Task: estimate the r2SCAN result for tetragonal Ca$_{2}$Rh$_{3}$PtSi$_{4}$ (P$\bar{4}$m2).
Answer: V/N 16.7 Å³/atom

Q: What does r2SCAN give for rhombohedral Zr$_{6}$NS (R32)?
A: The electronic density of states at the Fermi level N(E$_{F}$) is 0.58 per eV per atom.

Task: estimate the r2SCAN+rVV10 result for triclinic C$_{11}$H$_{8}$N$_{2}$ (P$\bar{1}$).
Answer: formation energy relative to the convex hull 270 meV per atom, energy of cohesion 5.28 eV per atom and crystal density 1.35 g cm⁻³

Q: What does r2SCAN give for HfZn16 (Cmcm)?
A: The EFG V$_{zz}$ (Hf) is 2.09 ×10²¹ V/m², the EFG asymmetry parameter η at the Hf site is 0.48, the size of the Hf NMR quadrupolar coupling C$_{Q}$ is 170 MHz and the frequency of the uppermost Hf NQR line is 35.6 MHz.